Calculated properties

formula; case; functional; remark; result
Ru substituting for Al at the Σ5 (310)[001] symmetric tilt grain boundary in θ-CuAl2; most stable site, one solute atom per 0.91 nm²; DFT-r2SCAN; -; "distance from the Ru solute to the nearest Al atom 2.53 Å; distance from the Ru solute to the nearest Cu atom 2.64 Å; net Bader charge of the Ru solute -3.06 e; volume of the Voronoi polyhedron around the Ru solute 14.6 Å³"
antipolar orthorhombic (Pbca) ZrO2 with In on 6.25% of the cation sites and Nb on 6.25% of the cation sites; stress-free, one quasi-random Zr28In2Nb2O64 cell; DFT-r2SCAN; not checked against measurements; "short lattice constant of the pseudocubic cell 5.038 Å; pseudocubic lattice parameter b_pc, with a_pc ≤ b_pc ≤ c_pc 5.094 Å; longest pseudocubic lattice parameter 5.262 Å"